First-principles data

Q: What does r2SCAN meta-GGA give for C on Si's site next to a vacancy of Si in alpha-quartz SiO2 [P3221] (charge 0) (remark: such values missed their lab check)?
A: The initial-state shift in O 1s core-electron binding energy (ΔCEBE) from its perfect-crystal value, for a single atom 3.4 Å from the defect center is 0.64 eV, the O 1s binding energy shift from the defect-free crystal in the initial-state approximation, for one atom 3.6 Å from the defect centre (lower value of 2 site types at this distance) is 0.11 eV, the O 1s BE shift vs. defect-free bulk in the initial-state approximation (single atom 3.6 Å from the defect centre, higher-valued of 2 environments at this distance) is 0.87 eV, the initial-state shift in O 1s core-electron binding energy (ΔCEBE) from its perfect-crystal value, for a single atom 3.7 Å from the defect center is 0.08 eV, the initial-state shift in O 1s core-electron binding energy (ΔCEBE) from its perfect-crystal value, for a single atom 3.8 Å from the defect center is 0.69 eV and the initial-state shift in O 1s core-electron binding energy (ΔCEBE) from its perfect-crystal value, for a single atom 3.9 Å from the defect center is -0.28 eV.

Task: estimate the r2SCAN meta-GGA result for a vacancy of N in Si2N2O [Cmc21] (charge +1) (remark: such values missed their lab check).
Answer: initial-state shift in O 1s core-electron binding energy (ΔCEBE) from its perfect-crystal value, for a single atom 3.5 Å from the defect center 0.60 eV